{"formula": "ScAlO3", "sg": "R32", "xc": "MACE-MPA-0+D3(BJ) (machine-learned potential)", "elastic stiffness constant C44 [GPa]": 94.55, "Poisson's ratio (Voigt–Reuss–Hill average)": 0.281, "longitudinal wave velocity of the polycrystalline aggregate [km s⁻¹]": 9.201, "speed of sound (shear waves, polycrystal) [km s⁻¹]": 5.077, "Debye temperature from elastic constants [K]": 778.7, "lab value": "ScAlO3 (Pnma): longitudinal speed of sound 9.25 km/s (polycrystal, bulk density 4.15 g/cm3), transverse speed of sound 4.86 km/s (polycrystal, bulk density 4.15 g/cm3)"}